Simulation summary

With GFN1-xTB (tight binding), we obtain for Ge5C3 (P-43m) a bulk modulus K of 121 GPa.
With r2SCAN meta-GGA, we obtain for Co₆Rh (C2/m, no. 12) (under biaxial strain of +1% in the (001) plane) a density of states within about 0.2 eV of the Fermi energy of 0.760 states/eV per atom, a spin polarisation of the electronic states near the Fermi level of -60.21 %, a largest local magnetic moment (spin contribution) of 1.965 μB, a ΔE vs. the undeformed cell of 2.611 meV/atom and an average in-plane stress (σxx + σyy)/2 (tensile > 0) of 3.879 GPa.
With r2SCAN meta-GGA, we obtain for MnNF (Pmn2₁, no. 31) (at 8 GPa) a maximum first-shell N–neighbour separation r_max of 1.815 Å and a volumetric strain of -4.604 %.
With rev-vdW-DF2, we obtain for Ge₂TeSe₆ (P3̄1m, no. 162) (remark: without LO-TO splitting) a top zone-centre optical mode of 259 1/cm.
Calculations on ordered Cs₀.₅K₀.₅CaAs (P4mm, no. 99) with TPSS (remark: doubtful: it includes the strain energy of another functional's geometry) yield a ΔHf of -0.91 eV per atom.
Calculations on CoAg₄ (Ibam, no. 72) (uniaxially strained by -0.75% along [100]) with HSE06 hybrid DFT yield a density of states within about 0.2 eV of the Fermi energy of 0.271 states/eV per atom, a spin polarisation of the electronic states near the Fermi level of -7.94 % and a largest local magnetic moment (spin contribution) of 2.183 μB.
Calculations on Ba4Mg3Cu (P4/mmm) with HSE06 hybrid DFT yield a mean atomic volume of 39.5 A^3/atom.
Calculations on ordered In₀.₆Al₀.₄P₀.₆Sb₀.₄ (Imm2, no. 44) with r²SCAN+D3(BJ) (remark: doubtful: it includes the strain energy of another functional's geometry) yield a ΔHf of -0.32 eV per atom.
Calculations on calcium pentafluoroaluminate (CaAlF₅) (Immm, no. 71) (at the lattice parameters of CaCoF₅) with r2SCAN meta-GGA yield a me* of 0.60 m_e.
With PET-OMat-S (machine-learned potential), we obtain for Ca2Fe2N3 (C2/m) a Voigt–Reuss–Hill shear modulus of 46.51 GPa, a Hill-averaged Young's modulus of 119.8 GPa, a Voigt-Reuss-Hill Poisson ratio ν_VRH of 0.288, a longitudinal sound speed in the polycrystalline material of 5.981 km s⁻¹, a speed of sound (shear waves, polycrystal) of 3.264 km s⁻¹ and an elastic-constant Debye temperature TD of 464.4 K.
With HSE06 hybrid DFT, we obtain for ordered In₀.₆Al₀.₄P₀.₂Sb₀.₈ (C2, no. 5) a theoretical lowest direct band-gap energy E_dir of 1.135 eV and a directionally averaged hole effective mass (harmonic mean) of 0.143 m_e.
With GGA-PBEsol, we obtain for ordered Ta₀.₅Nb₀.₅Ru₂ (P3̄m1, no. 164) a theoretical band gap Eg of 0.00 eV.
With WC, we obtain for Cu₂PdMg₄ (R3̄m, no. 166) (remark: doubtful: it includes the strain energy of another functional's geometry) a ΔHf of -0.24 eV per atom.
Calculations on RbKS (Pnma) with HSE06 hybrid DFT yield a theoretical lowest direct band-gap energy E_dir of 3.316 eV and a directionally averaged hole effective mass (harmonic mean) of 1.758 m_e.
With HSE12s, we obtain for AuCd₆ (R3̄, no. 148) a density of states within about 0.2 eV of the Fermi energy of 0.312 states/eV per atom.
Calculations on TaSiGe (P3112) (-1.6% uniaxial strain along [0001]) with HSE06 hybrid DFT yield a density of states within about 0.2 eV of the Fermi energy of 0.276 states/eV per atom, a ΔE vs. the undeformed cell of 5.725 meV/atom and a uniaxial normal stress (compression negative) of -7.747 GPa.